## PbGeO4 in No. 65
PBE results
volume: 12.4 Å³/atom

## TaNbC2 in No. 187
MACE-MPA-0 (machine-learned potential) results
volume: 11.7 Å³/atom

## TaSi4C5 in No. 160
PET-OMat-S (machine-learned potential) results
volume: 11.2 Å³/atom

## TiTaNbN3 in No. 5
PET-MAD-S 1.6 (machine-learned potential) results
volume: 10.3 Å³/atom

## Ge2SiN4 in No. 11, -0.8% biaxial strain in the (010) plane
SevenNet-l3i5+D3(BJ) (machine-learned potential) results
volume: 11.6 Å³/atom

## Ca3LaTa3O12 in No. 160
SevenNet-0 (machine-learned potential) results
volume: 13.0 Å³/atom

## AgAuCuSn in No. 156
PET-MAD-S 1.6 (machine-learned potential) results
volume: 18.1 Å³/atom

## Te3MoO12 in No. 229
PBEsol results
remark: doubtful
volume: 13.5 Å³/atom

## Ir11Ni in P-6m2, at 2 GPa
r²SCAN results
volume: 13.9 Å³/atom

## Mg2GeSiN4 in No. 7, +1.6% uniaxial strain along [100]
PBEsol results
volume: 11.3 Å³/atom

## Eu2Rh3Zn2Al7 in No. 63
PBE+U results
volume: 17.8 Å³/atom

## In3GaSe3S in No. 156, +1.5% biaxial strain in the (0001) plane
PBE+D3(BJ) results
volume: 27.8 Å³/atom